Computed values

HSE06 with r²SCAN's spin-orbit shift run on MoSi2N4 on MoSTe finished: theoretical Eg(MoSTe) = 1.490 eV, theoretical Eg(MoSi₂N₄) = 2.396 eV